First-principles data

formula; symmetry; system; functional; remark; result
Ru(0001) with 1 ML of H in fcc sites; -; "C atom (in C7H20NSi, which has no bond to the surface; bonded to 2 H, C and N; one of 2 alike) of reacted SiMe3(NEt2) (turned into C7H20NSi (with H from the slab, with no bond to the surface)), areal coverage of 0.99 per square nanometer"; r2SCAN on r2SCAN+rVV10 geometries; other products may be lower; "Bader charge of C (ground state) 0.21 e; range of the initial-state C 1s shifts over the like atoms (highest less lowest) 0.22 eV"
clean amorphous InGaZnO4; -; "C atom (in C2H6N; bonded to 3 H and N; one of 2 alike) of reacted ZrCp(NMe2)3 (split into C9H17N2Zr (on O and Zn) and C2H6N (on Ga)), areal coverage of 0.86 per square nanometer"; r2SCAN on r2SCAN+rVV10 geometries; "one small patch, and a learned potential made the glass; other products may be lower"; "Bader charge of C (ground state) 0.37 e; Bader charge of C (with the core hole, counting its charge) -0.79 e; adsorbate's gain of Bader electrons with the core hole (which overstates the charge transfer) 0.14; range of the initial-state C 1s shifts over the like atoms (highest less lowest) 0.07 eV"
NiAl(110) (clean surface); -; "C atom (in C2H5; bonded to 2 H and C, and to Al and 2 Ni of the surface) of reacted GaEt3 (split into C4H10Ga (on Al and Ni) and C2H5 (on Al and Ni)), areal coverage of 1.08 per square nanometer"; r2SCAN on r2SCAN+rVV10 geometries; other products may be lower; "Bader charge of C (ground state) -0.67 e; Bader charge of C (with the core hole, counting its charge) -1.27 e; adsorbate's gain of Bader electrons with the core hole (which overstates the charge transfer) 0.55"
bare monoclinic HfO2(001); -; "C atom (in C5H7O2; bonded to H and 2 C) of reacted acetylacetone (enol) (split into C5H7O2 (on Hf) and H (on O)), coverage 0.95 per nm²"; r2SCAN on r2SCAN+rVV10 geometries; "the surface is metastable, as it has a lower form; other products may be lower"; "Bader charge of C (ground state) 0.01 e; Bader charge of C (with the core hole, counting its charge) -1.29 e; adsorbate's gain of Bader electrons with the core hole (which overstates the charge transfer) 0.17"
bare Cu(100); -; C atom (bonded to 3 H and C) of intact adsorbed EtOH, coverage 0.99 per nm²; r2SCAN on r2SCAN+rVV10 geometries; the hole is probably overscreened in this small cell; "Bader charge of C (with the core hole, counting its charge) -1.14 e; adsorbate's gain of Bader electrons with the core hole (which overstates the charge transfer) 0.30"
hydroxyl-covered monoclinic ZrO2(-111) with a bridging OH density of 4.5 × 10¹⁴ cm⁻²; -; "C atom (in C12H33HfN4; bonded to 3 H and C; one of 4 alike) of reacted Hf(NEtMe)4 (turned into C12H33HfN4 (with H from the slab, on O and Zr)), areal coverage of 0.75 per square nanometer"; r2SCAN on r2SCAN+rVV10 geometries; other products may be lower; "Bader charge of C (ground state) -0.08 e; Bader charge of C (with the core hole, counting its charge) -1.13 e; adsorbate's gain of Bader electrons with the core hole (which overstates the charge transfer) 0.13; range of the initial-state C 1s shifts over the like atoms (highest less lowest) 0.07 eV"
hydroxylated α-Al2O3(0001) termination with 15.3 μ-OH/nm²; -; "C atom (in a molecule with no bond to the surface; bonded to 3 F and C; one of 2 alike) of intact adsorbed hexafluoroacetylacetone (enol), areal coverage of 0.73 per square nanometer"; r2SCAN on r2SCAN+rVV10 geometries; "at best metastable, as a reacted form is lower; less sure, as electrons probably drifted into a level that the hole pulls down"; "Bader charge of C (with the core hole, counting its charge) 0.91 e; adsorbate's gain of Bader electrons with the core hole (which overstates the charge transfer) 0.14"
4H-SiC; P63mc; As on Si's site next to interstitial O, 4H polytype, charge -1, on the Si site with 4 C at 1.88 to 1.89 Å; r2SCAN; -; "Bader charge of C (mean over 2 atoms 1.7 Å from the defect's centre) -2.17 e; Bader charge of Si (mean over 2 atoms 2.1 Å from the defect's centre) 2.79 e; Bader charge of C (one atom 2.5 Å from the defect's centre) -2.70 e; Bader charge of Si (mean over 2 atoms 2.6 Å from the defect's centre) 2.72 e; Bader charge of C (one atom 2.7 Å from the defect's centre) -2.26 e; Bader charge of C (one atom 2.8 Å from the defect's centre) -2.68 e"
SiO2(101) (α-cristobalite, single SiOH: 4.9 nm⁻²); -; "C atom (in C12H34N4Zr; bonded to 3 H and N; C-N 1.46 Å; one of 3 alike) of reacted Zr(NEtMe)4 (turned into C12H34N4Zr (with H2 from the slab, on O)), areal coverage of 0.61 per square nanometer"; r2SCAN on r2SCAN+rVV10 geometries; other products may be lower; "Bader charge of C (ground state) 0.35 e; Bader charge of C (with the core hole, counting its charge) -0.77 e; adsorbate's gain of Bader electrons with the core hole (which overstates the charge transfer) 0.09; range of the initial-state C 1s shifts over the like atoms (highest less lowest) 0.35 eV"
Mo(110) slab with a p(2×1) array of O adatoms in threefold-coordinated hollows (½ monolayer); -; "C atom (bonded to 3 H and O; C-O 1.45 Å; one of 2 alike) of intact adsorbed Hf(OMe)4, areal coverage of 0.89 per square nanometer"; r2SCAN on r2SCAN+rVV10 geometries; -; "Bader charge of C (ground state) 0.37 e; Bader charge of C (with the core hole, counting its charge) -0.66 e; adsorbate's gain of Bader electrons with the core hole (which overstates the charge transfer) 0.38"
(0001) face of AlN with three quarters of its outermost aluminum atoms bound to NH2 and the remainder to NH3; -; "C atom (in CHF2; bonded to H and 2 F, and to N of the surface) of reacted CF2 (turned into CHF2 (with H from the slab, on N)), areal coverage of 1.00 per square nanometer"; r2SCAN on r2SCAN+rVV10 geometries; "the slab has an unscreened polarization field; other products may be lower"; "Bader charge of C (ground state) 1.51 e; Bader charge of C (with the core hole, counting its charge) 0.39 e; adsorbate's gain of Bader electrons with the core hole (which overstates the charge transfer) 0.95"
pristine CoSi2(111) terminated by a complete Si–Co–Si triple layer; -; "C atom (bonded to 3 H and N; one of 8 alike) of intact adsorbed Hf(NMe2)4, areal coverage of 0.91 per square nanometer"; r2SCAN on r2SCAN+rVV10 geometries; -; "Bader charge of C (ground state) 0.29 e; Bader charge of C (with the core hole, counting its charge) -0.81 e; adsorbate's gain of Bader electrons with the core hole (which overstates the charge transfer) 0.51; range of the initial-state C 1s shifts over the like atoms (highest less lowest) 0.16 eV"